Calculated properties

[r2SCAN+rVV10] Mg₃ScNi₄ (P4/mmm, #123), (110)-oriented surface, film 8.7 angstroms in thickness: work function = 4.0 eV
[PBEsol+D3] Ba5Bi2O2 (C2/m): calculated band gap = 1.0 eV
[DFT (PBEsol)] MoWCo3Pt4 (Cm): energy of mixing from W2Co3Pt4 and Mo2Co3Pt4 in the C2/m structure = -0.227 meV/atom, Poisson's ratio (Hill average) = 0.295, longitudinal speed of sound in a polycrystal = 5.227 km/s, transverse speed of sound in a polycrystal = 2.820 km/s, elastic Debye temperature = 393.8 K
[DFT (LDA)] Na₄SnSe₄ (P4̄2₁c, #114), (101)-oriented surface, film 10.8 angstroms in thickness: surface energy = 0.4 J/m²
[hybrid DFT (HSE06)] La₄GePTe₂ (P2/m, #10), Br_P center, on 1 of 4 sublattice sites: density of states within about 0.4 eV of the Fermi level = 0.309 states/eV per atom
[hybrid DFT (HSE06)] Sr5Ge2Sb (Fmmm), neutral Ge-on-Sb antisite, 32-atom cell, from the pure elements (remark: doubtful: it includes the strain energy of another functional's geometry): formation energy = 1.4 eV
[DFT (PBEsol)] V₂Ru₃Fe₃ (R3m, #160), Cu_Fe center (next to 1 Fe, 7 Ru and 6 V), on 1 of 12 sublattice sites: density of states within about 0.4 eV of the Fermi level = 0.828 states/eV per atom, spin polarisation near the Fermi level = -2.21 %, net spin moment of the cell = 31.11 μB, largest spin moment on one atom = 2.872 μB
[rVV10] HfZrV₂S₈ (C2/m, #12): magnetic moment = 0.2 μB per atom
[PBEsol+DMFT] MnCo₄Ga₅ (P4/mmm, #123): largest lasting moment of a d shell in the paramagnet = 2.364 μB, largest instantaneous moment of a d shell = 2.855 μB
[HSEsol] Au2Ag7InSn2 (P3m1), neutral N interstitial, 48-atom cell: density of states within about 0.4 eV of the Fermi level = 0.249 states/eV per atom
[DFT (r2SCAN)] TiMoC (I4₁md, #109), (110)-oriented surface, film 4.5 angstroms in thickness: density of states within about 0.2 eV of the Fermi level = 0.591 states/eV per atom
[DFT (r2SCAN)] CoNiZn₂ (Fm3̄m, #225), Pd_Ni center, on 1 of 8 sublattice sites: density of states within about 0.4 eV of the Fermi level = 0.663 states/eV per atom
[BLYP] α-Sn (Fd-3m), Fe substituting for Sn, 6.25% Fe: density of states within about 0.4 eV of the Fermi level = 0.514 states/eV per atom, net spin moment of the cell = 3.304 μB, largest spin moment on one atom = 2.897 μB
[r2SCAN+SOC] SrAuZn₃ (I4mm, #107), neutral Bᵢ center, 25-atom cell, chemical potentials of the pure elements: formation energy = 1.5 eV
[HISS] TiTaNiAu (P4mm, #99), (110)-oriented surface, film 6.7 angstroms in thickness: density of states within about 0.2 eV of the Fermi level = 0.464 states/eV per atom
[PET-OMat-S (machine-learned potential)] HfPd5In4 (P4/mmm), (110) surface, 9.4 Å film: surface energy = 0.9 J/m²